Simulation summary

| Crystal | System | Theory | Result |
|---|---|---|---|
| aqueous [Sc(C3H2O4)(OH)(H2O)4] | pentagonal bipyramidal, singlet, ligand bound by 2 carboxyl O; ligand, in any protonation state: malonate | B3LYP-D4/C-PCM with no outer waters | length of the O–H bond to the most positive H atom 0.970 Å; ZPVE 428.6 kJ mol⁻¹; ligancy of Sc 7 |
| [Hf(C$_6$H$_4$O$_2$)(OH)(H$_2$O)$_4$]⁺(aq) | pentagonal bipyramidal, singlet, ligand bound by 2 phenolic O; ligand, in any protonation state: catecholate | B3LYP-D4/C-PCM with no outer waters | length of the O–H bond to the most positive H atom 0.971 Å; ZPVE 515.5 kJ mol⁻¹; ligancy of Hf 7 |